Simulation summary

Ir/Rh/Ir(111) near-surface alloy strained by −0.3% and held at 180 °C; VASP (RPBE); d-band center -2.01 eV; min. ΔEex with the 2nd layer 0.00 eV; adsorption energy of CO -1.65 eV; M-CO stretch of top-site CO 524 cm^-1; ν_C–O (on-top CO) 2057 cm^-1
Ir/Rh/Pt(111) slab with an applied strain of +0.5%; our DFT code (PBE); d-band center -2.14 eV; min. ΔEex with the 2nd layer 0.06 eV; upward shift of OH from the scaling line 0.08 eV; η_ORR 1.18 V